Calculated properties

## Ga10Sb7PAs2 [No. 6]
revPBE results
remark: doubtful: it includes the strain energy of another functional's geometry
Ga5P4As–Ga5Sb4As mixing energy (R3m endmembers as reference): 16.52 meV/atom